Calculated properties

Task: estimate the DFT (LDA) result for Au substituting for Mg in MgV2O4 (I41/amd) (1 in 4) (remark: not the ground state).
Answer: density of states within about 0.4 eV of the Fermi level 0.688 states/eV per atom, spin polarisation near the Fermi level 75.37 %, net spin moment of the cell 14.32 μB and largest spin moment on one atom 1.705 μB

Task: estimate the DFT (r2SCAN) result for the (0 0 1) face of CoTeO3 (Pnma) (thickness t = 5.3 Å) (remark: not the ground state).
Answer: surface energy 0.4 J/m²

Q: What does mBEEF give for tungstenite (WS2) (P63/mmc)?
A: The calculated widest gap near the Fermi level is 1.261 eV and the calculated gap between filled and empty levels is 1.261 eV.
In the lab, WS2 (P63/mmc) shows a band gap of 1.4 eV (2H, bulk, indirect).

Q: What does r2SCAN+SOC give for the (1 0 0) face of ordered In0.4Al0.6Sb (I-4m2) (thickness t = 4.5 Å) (remark: doubtful: it includes the strain energy of another functional's geometry)?
A: The surface energy is 0.5 J/m².